When the W-H pair (W on Mo's site and interstitial H) in Mo (Im-3m) (108-site supercell, 1.84 Å apart, sharing 2 host neighbours, H beside 3 Mo) is calculated with r2SCAN, the change in the relaxation volume on pairing is 0.0 Å³, the largest displacement of a host atom is 0.08 Å, the Bader charge of W is -0.06 e, the shortest W-Mo distance is 2.69 Å, the displacement of W off the lattice site is 0.07 Å and the Bader charge of H is -0.53 e.